Simulation summary

Calculations on a C atom (in a molecule with no bond to the surface; bonded to 3 H and Si; one of 6 alike) of intact adsorbed SiMe3(NHSiMe3) on Si(100)-(2×1) with one OH and one H coadsorbed on each dimer in a non-alternating arrangement along the row (adsorbate coverage of 0.85 per nm²) with HSE06 ΔSCF on r2SCAN+rVV10 geometries (remark: not checked against measurements; the surface is metastable, as it has a lower form) yield a core-level C 1s binding-energy shift (relative to C bonded to 3 H and Si in gaseous SiMe3(NHSiMe3)) of -0.67 eV.